{"formula": "C₇H₅Br₂NO₂", "sg": "P-1", "case": "uniaxial [001] strain of -2%", "xc": "r2SCAN+D3(BJ)", "hole mass (harmonic mean over directions) [m_e]": 2.779}
{"formula": "Ba₂HfTaO₆", "sg": "P4/mmm", "case": "biaxially strained by +2% in the (110) plane, cell otherwise fixed", "xc": "r2SCAN", "mean distance to the nearest neighbour [Å]": 2.245, "shortest distance from O to its first shell of neighbours [Å]": 2.030, "longest distance from O to its first shell of neighbours [Å]": 2.135}
{"formula": "ZrIr8", "sg": "I4/mmm", "xc": "SG4", "volume [Å³ per atom]": 14.6}
{"formula": "Nb6CoPt", "sg": "Pm-3", "xc": "PBEsol", "volume [Å³ per atom]": 16.4}
{"formula": "IrRh6In", "sg": "P4/mmm", "case": "-1.5% uniaxial strain along [001]", "xc": "PET-OMAD-S (machine-learned potential)", "energy relative to the unstrained cell [meV/atom]": 2.659, "uniaxial stress, positive in tension [GPa]": -3.965}
{"formula": "La₂PdCuSi₄", "sg": "Amm2", "xc": "MACE-MPA-0 (machine-learned potential)", "energy of formation [eV per atom]": -0.75}
{"formula": "VRuCoIn", "sg": "P4mm", "xc": "PBEsol", "bulk modulus [GPa]": 193}
{"formula": "Sn₃Cd₃SSe₅", "sg": "P3m1", "xc": "r2SCAN", "hole mass (harmonic mean over directions) [m_e]": 1.076}
{"formula": "YHfFe2CGe2", "sg": "Cm", "case": "at 7.5 GPa", "xc": "r2SCAN", "lattice constant a [Å]": 10.23, "lattice constant b [Å]": 3.774, "lattice constant c [Å]": 6.495, "density [g/cm³]": 8.959, "mean distance to the nearest neighbour [Å]": 2.106, "shortest distance from Y to its first shell of neighbours [Å]": 2.540}
{"formula": "AgCd₂GaTe₄", "sg": "I-42m", "xc": "RS-DDH", "computed smallest direct gap [eV]": 1.089}
{"formula": "La2CrIr3P4", "sg": "P-4m2", "xc": "r2SCAN", "net moment [μB per atom]": 0.29}
{"formula": "Sr₂AgGa", "sg": "R3m", "xc": "r2SCAN", "energy of formation [eV per atom]": -0.33}